When the (101) surface plane of ferrous oxide in P42/mmc, no. 131 (4.9-Å-thick slab) is calculated with PBE (remark: not the ground state), the N(EF) is 0.558 states/eV per atom, the spin polarisation in the vicinity of the Fermi level is -85.72 % and the largest on-site spin moment is 2.867 Bohr magnetons.
We ran PBE on B2 CoFe in Pm-3m, no. 221 and found that its N(EF) is 0.734 states/eV per atom, its avg. Fermi velocity vF is 3.410 10⁵ m/s, its spin polarisation in the vicinity of the Fermi level is -60.78 % and its largest on-site spin moment is 2.809 Bohr magnetons. As measured, CoFe (Pm-3m) has an ordered moment of 2.9 μB (for Fe).